At the HSE06-D3(BJ)//r²SCAN+rVV10 level, the reaction O-H* + Si2H6 → O-SiH3* + SiH4 (first ligand exchange) on a-InGaZnO₄ slab with a surface OH concentration of 6.9 per nm² (calculated in a cell of 1.16 square nanometers) (remark: one patch of a glass that a learned potential made) shows a lowest unoccupied orbital energy of the slab on the vacuum scale after the step, once any gaseous product has left of -3.77 eV.